{"compound": "tetragonal HfRh5Si", "space_group": "P4/mmm, no. 123", "method": "r2SCAN", "first-neighbor distance r(Rh–Si) [Å]": 2.41, "first-neighbor distance r(Rh–Rh) [Å]": 2.73, "first-neighbor distance r(Hf–Rh) [Å]": 2.77}
{"compound": "orthorhombic INpSe", "space_group": "Pmmn, no. 59", "method": "r²SCAN+rVV10", "first-neighbor distance r(Np–Se) [Å]": 2.92, "first-neighbor distance r(Np–I) [Å]": 3.12}